Calculated properties

- RbAgI2 in I-4m2: HSE06 formation energy -1.08 eV atom⁻¹
- Hf3Zn2In(101) surface in P4/mmm, film thickness 11.7 Å: r2SCAN+rVV10 E_vac − E_F 4.13 eV
- AcYTl2Se4 in P2/m, Tl-site Hg (Hg_Tl) (site 1 of 2), 1 of 8 replaced: r2SCAN maximum site-projected spin moment 0.376 μ_B
- anti-CdI2-type dititanium oxide, O-site S (S_O), 1 of 9 replaced: HSE06 density of states N(E) averaged over approximately E_F ± 0.4 eV 0.266 states/eV per atom
- Ir3Si, (101)-oriented film, roughly 11 Å in thickness, outermost Ir sites occupied by Rh: HSE06 E_vac − E_F 4.91 eV
- Sc2In3Ga3N8 in Cm, neutral In-on-Ga antisite (site 2 of 3), 32-atom cell, from the pure elements: LDA (remark: doubtful: it includes the strain energy of another functional's geometry) E_form 0.89 eV
- Au3VSe4 in P-43m, neutral vacancy on the vanadium sublattice (v_V), pure-element reservoirs, 32-atom supercell: SevenNet-l3i5 (machine-learned potential) E_form 2.79 eV
- PtPdTe2Se2(010) surface in P21/c, film thickness 16.3 Å: PBEsol specific surface energy 0.44 J m⁻²
- Pt5SnSb in P4/mmm, Pb substituting for Sb, 1 in 4: r2SCAN density of states N(E) averaged over approximately E_F ± 0.4 eV 0.333 states/eV per atom
- La2Pd2Ge in P4/mbm: rev-vdW-DF2 (remark: doubtful: it includes the strain energy of another functional's geometry) formation energy -0.84 eV atom⁻¹
- AgAl4(101) surface in I4/mmm, film thickness 11.4 Å: r2SCAN (remark: doubtful) density of states N(E) averaged over approximately E_F ± 0.2 eV 0.394 states/eV per atom
- Co2Pd3Ni3 in Cm, Pd-site Pt (Pt_Pd) (next to 2 Co, 5 Ni and 5 Pd), 1 of 9 replaced: HSE06 substitution energy -0.25 eV
- YRuSb2(100) surface in P4/nmm, film thickness 13.0 Å: PBEsol E_vac − E_F 4.08 eV
- Ir2RhCo4Ni in P4/mmm, neutral antisite Co on the Ni sublattice (Co_Ni), pure-element reservoirs, 32-atom supercell: PET-OMat-S (machine-learned potential) E_form 0.04 eV
- ordered NbAs0.5P0.5 in Cm: r2SCAN unit-cell parameter a 12.10 Å, b 3.389 Å, unit cell dimension c 6.810 Å
- Ca3Mg4 in P63/m, (10-10) surface, 8.1 Å film: HSE06 calculated E_g 0.00 eV